Na2ZnGe2Se6 (I4/mcm) by r2SCAN+rVV10 -> nearest-neighbour bond length d(Ge–Se) 2.34 Å, nearest-neighbour bond length d(Zn–Se) 2.48 Å, nearest-neighbour bond length d(Na–Se) 3.00 Å
monoclinic Cs$_{2}$TlSb (P2$_{1}$/m) by r2SCAN+rVV10 -> nearest-neighbour bond length d(Tl–Sb) 3.00 Å, nearest-neighbour bond length d(Cs–Sb) 3.85 Å
tetragonal Ba$_{7}$Sr$_{8}$ (P4$_{2}$/mnm) by DFT (r2SCAN) -> shortest Sr–Sr distance 4.00 Å, shortest Ba–Ba distance 4.14 Å, nearest-neighbour bond length d(Ba–Sr) 4.19 Å
orthorhombic Cu$_{2}$AuGe (Pnma) by DFT (r2SCAN) -> nearest-neighbour bond length d(Cu–Ge) 2.40 Å, nearest-neighbour bond length d(Au–Ge) 2.63 Å
La2Mn2Co15 (R-3m) by DFT (r2SCAN) -> shortest Co–Co distance 2.37 Å, shortest Mn–Mn distance 2.56 Å, nearest-neighbour bond length d(La–Co) 2.97 Å
monoclinic C$_{6}$H$_{6}$Br$_{2}$O$_{3}$ (C2/c) by r2SCAN+rVV10 -> nearest-neighbour bond length d(H–O) 0.98 Å, nearest-neighbour bond length d(C–H) 1.08 Å, nearest-neighbour bond length d(C–O) 1.35 Å, shortest C–C distance 1.38 Å, nearest-neighbour bond length d(C–Br) 1.89 Å
monoclinic K$_{3}$PrDy$_{2}$O$_{6}$ (C2/m) by DFT (r2SCAN) -> nearest-neighbour bond length d(Dy–O) 2.31 Å, nearest-neighbour bond length d(Pr–O) 2.42 Å, nearest-neighbour bond length d(K–O) 2.74 Å
RbLi₂RuCl₈ (P-1) by r2SCAN+rVV10 -> nearest-neighbour bond length d(Li–Cl) 2.28 Å, nearest-neighbour bond length d(Ru–Cl) 2.28 Å, nearest-neighbour bond length d(Rb–Cl) 3.34 Å
Rb6ZnBr8 (R-3) by r2SCAN+rVV10 -> nearest-neighbour bond length d(Zn–Br) 2.67 Å, nearest-neighbour bond length d(Rb–Br) 3.36 Å
CeCl₃·7H₂O (No. 2) by r2SCAN+rVV10 -> nearest-neighbour bond length d(O–H) 0.97 Å, nearest-neighbour bond length d(H–Cl) 2.04 Å, nearest-neighbour bond length d(Ce–O) 2.50 Å
orthorhombic Cd$_{3}$(BO$_{3}$)(PO$_{4}$) (Pna2$_{1}$) by DFT (r2SCAN) -> nearest-neighbour bond length d(B–O) 1.38 Å, nearest-neighbour bond length d(P–O) 1.54 Å, nearest-neighbour bond length d(Cd–O) 2.20 Å
K₄EuP₂S₈ (Ibam) by r2SCAN+rVV10 -> nearest-neighbour bond length d(P–S) 2.03 Å, nearest-neighbour bond length d(Eu–S) 3.07 Å, nearest-neighbour bond length d(K–S) 3.09 Å
NaYSn2Br8 (P2/m) by r2SCAN+rVV10 -> nearest-neighbour bond length d(Y–Br) 2.78 Å, nearest-neighbour bond length d(Sn–Br) 2.85 Å, nearest-neighbour bond length d(Na–Br) 2.91 Å
tetragonal Ti$_{4}$GeSb$_{2}$ (I4/mcm) by DFT (r2SCAN) -> shortest Ge–Ge distance 2.49 Å, nearest-neighbour bond length d(Ti–Ge) 2.64 Å, nearest-neighbour bond length d(Ti–Sb) 2.80 Å
cubic CuGaGe (F-43m) by DFT (r2SCAN) -> nearest-neighbour bond length d(Cu–Ga) 2.51 Å, nearest-neighbour bond length d(Cu–Ge) 2.51 Å
orthorhombic Co$_{4}$Ni (Immm) by DFT (r2SCAN) -> shortest Co–Co distance 2.47 Å, shortest Ni–Ni distance 2.47 Å
Ta5Nb4 (Fmmm) by DFT (r2SCAN) -> shortest Nb–Nb distance 2.84 Å, nearest-neighbour bond length d(Ta–Nb) 2.84 Å, shortest Ta–Ta distance 2.85 Å
tetragonal Sr$_{2}$NiIr$_{3}$Si$_{4}$ (P-4m2) by DFT (r2SCAN) -> nearest-neighbour bond length d(Ir–Si) 2.40 Å, nearest-neighbour bond length d(Ni–Si) 2.40 Å, nearest-neighbour bond length d(Sr–Ir) 3.20 Å
monoclinic Hf$_{3}$Zr$_{2}$Ni$_{2}$ (C2/m) by DFT (r2SCAN) -> nearest-neighbour bond length d(Hf–Ni) 2.56 Å, nearest-neighbour bond length d(Zr–Ni) 2.72 Å
hexagonal Mg$_{4}$Al$_{5}$ (P6$_{3}$/mmc) by DFT (r2SCAN) -> shortest Al–Al distance 2.59 Å, nearest-neighbour bond length d(Mg–Al) 2.82 Å
cubic BaCaAgZn (F-43m) by DFT (r2SCAN) -> nearest-neighbour bond length d(Ba–Ag) 3.38 Å, nearest-neighbour bond length d(Ba–Zn) 3.38 Å, nearest-neighbour bond length d(Ca–Ag) 3.38 Å
LiMnPaO5 (C2/c) by r2SCAN+U -> nearest-neighbour bond length d(Li–O) 1.78 Å, nearest-neighbour bond length d(Mn–O) 1.88 Å, nearest-neighbour bond length d(Pa–O) 2.13 Å
rhombohedral ZnSn(SO$_{4}$)$_{3}$ (R3c) by DFT (r2SCAN) -> nearest-neighbour bond length d(S–O) 1.44 Å, nearest-neighbour bond length d(Sn–O) 2.04 Å, nearest-neighbour bond length d(Zn–O) 2.04 Å
trigonal KLaAu$_{2}$Bi$_{2}$ (P-3m1) by r2SCAN+rVV10 -> nearest-neighbour bond length d(Au–Bi) 2.81 Å, nearest-neighbour bond length d(La–Au) 3.27 Å, nearest-neighbour bond length d(K–Bi) 3.64 Å